Calculated properties

YGaF6 in R-3 was studied in r2SCAN, where its formation energy equals -3.65 eV/atom.

The (0001) surface of IrCu2Zn in R3m (slab: large) was studied in the study of adsorption in BEEF-vdW (on RPBE's structures), where its BEEF-vdW ensemble spread of the O* binding energy equals 0.25 eV, its BEEF-vdW ensemble standard deviation of the CO adsorption energy equals 0.12 eV and its BEEF-vdW ensemble spread of the difference between the O* and CO* binding energies equals 0.25 eV.

TiNb2Co2NiSi3 in Pnma was studied in r²SCAN, quasi-harmonic to first order, where its α_V/3 at 300 K (r2SCAN) equals 7.2 ppm/K, its mean α_L (r²SCAN, 300–1000 K) equals 8.0 ppm/K, its r2SCAN-calculated mean Grüneisen constant at 300 K equals 1.67 and its thermal pressure coefficient αK_T at 300 K calculated with r²SCAN equals 4.58 MPa/K.

The neutral point defect V_S in LiScHfZrS6 in C2 was studied in r²SCAN+rVV10, where its change in total supercell magnetisation on introducing a vacancy equals 0.00 μ_B.